[r²SCAN+rVV10] CaF2(111) slab, top Ca atom (originally bonded to 7 F) carrying 1 NH3, 1.52 nm² cell: atomic charge of Ca from Bader analysis = 1.69 e, summed ligand Bader charge = 0.04 e, outward relaxation of the Ca atom = 0.12 angstrom, smallest bond length linking the calcium atom to the surface = 2.36 angstrom, number of surface bonds retained by the Ca atom = 7
[r2SCAN meta-GGA] 4H-SiC in P63mc, Ca on the Si site, on the 2a site with 4 C neighbours at a mean 1.88 Å: calcium Bader net charge at a total defect charge of +1 = 1.38 e, calcium Bader net charge at a total defect charge of 0 = 1.35 e, calcium Bader net charge at a total defect charge of -1 = 1.34 e, calcium Bader net charge at a total defect charge of -2 = 1.34 e
[r2SCAN meta-GGA] diamond-cubic Ge in Fd-3m, substitutional Ca: calcium Bader net charge at a total defect charge of 0 = 1.35 e, calcium Bader net charge at a total defect charge of -2 = 1.35 e
[r2SCAN meta-GGA] wurtzite AlN in P63mc, Ca on the Al site: calcium Bader net charge at a total defect charge of -1 = 1.41 e